tetragonal FePt₃ in I4/mmm, biaxial ε_∥ = +1.5%, (001) plane
functional: PBEsol
unit cell dimension a: 3.914 Å
c-axis length: 7.561 Å
crystallographic density D_x: 18.38 g/cm³
mean nearest-neighbour distance: 2.721 Å
minimum first-shell distance around Pt: 2.721 Å
first-shell Pt bond distance (max.): 2.768 Å
experiment: unstrained FePt3 (isoferroplatinum, Pm-3m): density 18.42 g/cm³ (calculated from X-ray cell)

C22H18Cl2N2Pd in P-1
functional: mTASK
calculated E_g (direct): 3.165 eV